Simulation summary

## SrMg2Ni intermetallic (space group Cmcm)
DFT (PBEsol) results
volume: 23.3 Å³/atom

## LiNbIrIn intermetallic (space group F-43m)
DFT (PBEsol) results
mass density: 10.85 g/cm³
average nearest-neighbor distance: 2.724 Å
cell parameter a: 6.291 Å
mean In-site bond distance (CN = 8): 2.724 Å